When Ta2As2P (space group Cm) is calculated with HSE12, the density of states within about 0.2 eV of the Fermi level is 0.371 states/eV per atom.

We ran GGA-PBEsol on Ce2AsCl2I (space group No. 99) (+2% uniaxial strain along [001]) and found that its volume is 25 Å³/atom.

When CaReF6 (space group R-3) (-1.6% uniaxial strain along [0001]) is calculated with HSE, the extinction coefficient at 589 nm is 0.000.

We ran SevenNet-0 (machine-learned potential) on Al4CuRh3 (space group No. 123) and found that its elastic constant C44 is 44.86 GPa, its Poisson's ratio (Hill average) is 0.406, its longitudinal speed of sound in a polycrystal is 5.356 km/s, its transverse speed of sound in a polycrystal is 2.126 km/s and its elastic Debye temperature is 301.5 K.

When MgAg2Zn (space group P4/mmm) (on the lattice of MgAg2Sn) is calculated with DFT-LDA, the density of states within about 0.2 eV of the Fermi level is 0.298 states/eV per atom.

When ScGa5N6 (space group No. 25) is calculated with PET-OMat-S (machine-learned potential), the shear modulus (Hill average) is 82.05 GPa, the Young's modulus (Hill average) is 209.7 GPa, the Poisson's ratio (Hill average) is 0.278, the longitudinal speed of sound in a polycrystal is 7.027 km/s, the transverse speed of sound in a polycrystal is 3.898 km/s and the elastic Debye temperature is 560.9 K.

When Ga2Al5P7 (space group R3m) (+2% uniaxial strain along [11-20]) is calculated with GGA-PBEsol, the hole mass (harmonic mean over directions) is 0.327 m_e, the energy relative to the unstrained cell is 3.077 meV/atom and the uniaxial stress, positive in tension is 2.441 GPa.

We ran r2SCAN+rVV10 on AlTi2O (space group No. 194) and found that its volume is 13 Å³/atom.

We ran r²SCAN on TaLu2LaO7 (space group No. 63) (-0.75% biaxial strain in the (001) plane) and found that its median energy of the optical transitions is 9.263 eV, its energy relative to the unstrained cell is 1.692 meV/atom and its mean in-plane stress, positive in tension is -2.333 GPa.

When Ga4V2Sc (space group No. 139) (at 8 GPa) is calculated with PET-OMAD-S (machine-learned potential), the volume is 14 Å³/atom.

When C4O2Se4 (space group P21/c) (-0.75% biaxial strain in the (010) plane) is calculated with rVV10, the energy relative to the unstrained cell is 0.352 meV/atom and the mean in-plane stress, positive in tension is -0.411 GPa.

When FePt3Co12 (space group P4/mmm) is calculated with MACE-MPA-0 (machine-learned potential), the bulk modulus is 201 GPa.

We ran vdW-DF2 on PbCd3S3Se (space group No. 123) (on the lattice of Cd3HgS3Se) and found that its computed band gap is 0.0 eV.

We ran TASK on a two-dimensional crystal of BiInSnTe4 (remark: doubtful) and found that its ionization potential is 5.3 eV.

When Zn3S2Se (space group No. 160) is calculated with HSE (remark: doubtful: it includes the strain energy of another functional's geometry), the formation energy is -0.9 eV/atom.

We ran GGA-PBEsol on YTaN2O (space group P3221) and found that its density is 8.451 g/cm³, its mean distance to the nearest neighbour is 2.044 Å, its lattice constant a is 5.607 Å, its lattice constant c is 6.794 Å and its shortest distance from Ta to another atom is 1.966 Å.

We ran r2SCAN+D3(BJ) on ordered In0.5Ga0.5Cl3 (space group No. 5) (remark: doubtful) and found that its electron effective mass is 0.57 m_e.

When AlBNP (space group No. 12) is calculated with HSE, the electron effective mass is 0.56 m_e.

When Al3NiPt2Zr2Hf (space group No. 44) is calculated with HSE, the density of states within about 0.4 eV of the Fermi level is 0.314 states/eV per atom.

When LaTiO3 (space group Imma) (on the lattice of LaGaO3) is calculated with GGA-PBEsol, the mean distance to the nearest neighbour is 2.056 Å and the mean distance from the Ti site to its 6 nearest neighbours is 1.966 Å.

When GaCuLa (space group No. 194) is calculated with PET-OMAD-S (machine-learned potential), the formation energy is -0.4 eV/atom.

We ran SevenNet-0 (machine-learned potential) on CuPtCo5 (space group No. 107) and found that its elastic constant C44 is 69.47 GPa, its Poisson's ratio (Hill average) is 0.371, its longitudinal speed of sound in a polycrystal is 5.038 km/s, its transverse speed of sound in a polycrystal is 2.280 km/s and its elastic Debye temperature is 336.7 K.

We ran rev-vdW-DF2 on SeOCl2 (space group P21/m) (at 0.5 GPa) and found that its median energy of the optical transitions is 4.691 eV.

When V2W5 (space group No. 139) is calculated with GGA-PBEsol, the volume is 15 Å³/atom.

We ran WC on Au2Pt7Cu5W2 (space group No. 121) and found that its density of states within about 0.4 eV of the Fermi level is 0.652 states/eV per atom.

When Pt2MnTa (space group No. 139) is calculated with PET-OMat-S (machine-learned potential), the shear modulus (Hill average) is 107.7 GPa, the Young's modulus (Hill average) is 273.9 GPa, the elastic constant C11 is 269.4 GPa, the elastic constant C12 is 148.0 GPa, the elastic constant C13 is 152.4 GPa and the elastic constant C33 is 372.1 GPa.

We ran r²SCAN on SnIn2Te (space group No. 122) and found that its formation energy is -0.2 eV/atom.

When SnFe5 (space group No. 12) (spins ferromagnetic) is calculated with r²SCAN, the formation energy is 0.0 eV/atom.

We ran rSCAN on FeMoTa2 (space group No. 225) and found that its volume is 15 Å³/atom.

When CdAsI (space group No. 11) is calculated with rMGGAC, the density of states within about 0.2 eV of the Fermi level is 0.177 states/eV per atom.

When Mg5BeSSe5 (space group R3) is calculated with PET-MAD-S 1.6 (machine-learned potential), the formation energy is -1.4 eV/atom.

When bcc Ar (space group No. 229) is calculated with mTASK, the electron effective mass is 0.61 m_e. Measurements on Ar (solid, Fm-3m) find an electron mass of 0.5 m_e (from Wannier series of Xe impurity, impurity exciton spectra).